Calculated properties

Crystal, System, Functional, Remark, Thermodynamically stable charge state for all Fermi levels in the gap of bixbyite In2O3 [e]
extra hydrogen atom in an interstitial position near the boundary between Al2O3 (amorphous) and In2O3(001) (bixbyite), "distance to interface 2 = 4.9 Å, in a-Al2O3, CN(O) = 1 at q = +1, CN(Al) = 2 at q = -1", HSE06, one site in one model; shallow levels aren't counted, 1